GGA-PBEsol run on Sn2Ni3CuSb(010) (No. 8), 8.0 Å thick film finished: surface energy = 1.40 J/m2
r²SCAN run on Zn4Mg6Ba (No. 187), indium dopant on a zinc site (8-fold site), sublattice concentration 1/12 finished: substitution energy = -0.39 eV
PET-OMat-S (machine-learned potential) run on RuIr2Ti4 (No. 2) finished: bulk modulus = 195 GPa
GGA-PBEsol run on Ni2Co(001) (No. 141), 10.3 Å thick film (remark: doubtful) finished: spin polarisation near the Fermi level = -73.60 %
GGA-PBEsol run on Cu4Ni2Sc (No. 139) finished: computed band gap = 0.00 eV
r²SCAN+SOC run on InPd7 (No. 225), silver dopant on an indium site, sublattice concentration 1/4 finished: substitution energy = 1.84 eV
r²SCAN run on SnGe4CSi2 (No. 1) finished: shear modulus (Hill average) = 64.91 GPa, Young's modulus (Hill average) = 157.0 GPa, energy of mixing from SnGe5Si2 and SnC5Si2 in the I-4 structure = 71.64 meV/atom, Poisson's ratio (Hill average) = 0.209, Vickers hardness (empirical estimate) = 9.801 GPa, longitudinal speed of sound in a polycrystal = 5.950 km/s
HSEsol run on Al3ZnCo2(101) (No. 123), 10.9 Å thick film finished: computed band gap = 0.00 eV